First-principles data

At the rev-vdW-DF2 level, the band of the antisymmetric Si-Cl stretch of Cl bonded to Si (one mode per cell) at the reacting site after the step SiH2Cl2(g) → SiHCl2* + H* (at the two atoms of one dimer (bare Si and bare Ge)) on bare silicon (001) surface with a 2×1 reconstruction (computational cell 2.4 nm² in area) (remark: not checked against measurements; the product may have lower forms) shows an absolute IR intensity A per cell (E-field perpendicular to the surface) of 1.2 km/mol.
At the rev-vdW-DF2 level, the band of the O-H stretch of weakly hydrogen-bonded OH bonded to Si (one mode per cell) at the reacting site after the step O-H* + SiMe3Cl → O-SiMe3* + HCl on SiO2 (amorphous, surface OH: 4.1 nm⁻²) (computational cell 1.5 nm² in area) (remark: not checked against measurements; one small patch, and a learned potential made the glass; the product may have lower forms) shows an absolute IR intensity A per cell (E-field perpendicular to the surface) of 7.0 km/mol.